{"formula": "CaF6Os", "sg": "R-3", "xc": "DFT-r2SCAN", "Os-site μ_spin magnitude (incl. SOC) [μ_B]": 0.96}
{"formula": "Ag5DyF8", "sg": "I-4", "xc": "DFT-r2SCAN", "hole effective mass in the ab plane [m0]": 4.2}
{"formula": "Ca3PbCl8", "sg": "R-3m", "xc": "r2SCAN+rVV10", "calcium electric field gradient (Vzz) [×10²¹ V/m²]": 1.73, "EFG asymmetry parameter η at the Ca site": 0.16, "magnitude of the Ca quadrupole coupling constant [MHz]": 1.71, "max. NQR freq. (Ca) [MHz]": 0.365, "lead electric field gradient (Vzz) [×10²¹ V/m²]": 12.6, "EFG asymmetry parameter η at the Pb site": 0.00}
{"formula": "MnCl4 (manganese tetrachloride)", "sg": "P2/c", "xc": "r2SCAN+U+rVV10", "effective mass of electrons in the [10−1] direction [m0]": 2.0, "effective mass of electrons in the [101] direction [m0]": 5.2, "electron effective mass along b [m0]": 11}
{"formula": "MoRh2Pt", "sg": "Ama2", "xc": "DFT-r2SCAN", "calculated SOC-corrected band gap [eV]": 0.00}
{"formula": "CsIn2NpCl6", "sg": "R3", "xc": "DFT-HSE06", "calculated direct gap Eg^dir [eV]": 3.66}
{"formula": "BaZrGe3O9", "sg": "P-6c2", "xc": "DFT-r2SCAN", "second-order elastic constant C11 [GPa]": 140, "second-order elastic constant C12 [GPa]": 59.4, "second-order elastic constant C13 [GPa]": 74.6, "second-order elastic constant C33 [GPa]": 175, "second-order elastic constant C44 [GPa]": 38.4}
{"formula": "CmZnSbO", "sg": "P4/nmm", "xc": "DFT-r2SCAN", "electron mass m* in the basal (ab) plane [m0]": 0.14, "electron effective mass along [001] [m0]": 2.5}
{"formula": "Cd2MnS3", "sg": "Cm", "xc": "DFT-HSE06", "calculated direct gap Eg^dir [eV]": 2.59}
{"formula": "CCdCoY2", "sg": "P4/mmm", "xc": "DFT-r2SCAN", "ħω_p [eV]": 2.96, "root-mean-square Fermi velocity [×10⁵ m/s]": 3.59, "product of electrical resistivity ρ and carrier mean free path λ [×10⁻¹⁶ Ω m²]": 21.5, "plasma frequency along the direction where it is lowest [eV]": 2.73, "largest principal value of ωp [eV]": 3.06, "ρ × λ (best axis) [×10⁻¹⁶ Ω m²]": 20.5}
{"formula": "PRuV", "sg": "P-62m", "xc": "DFT-r2SCAN", "magnitude of the Ru quadrupole coupling constant [MHz]": 28.5, "max. NQR freq. (Ru) [MHz]": 7.86}
{"formula": "CuNNi2Pd", "sg": "P4/mmm", "xc": "DFT-HSE06", "magnitude of the largest Ni magnetic moment within atomic spheres [μ_B]": 0.95, "magnitude of the largest Pd magnetic moment within atomic spheres [μ_B]": 0.22}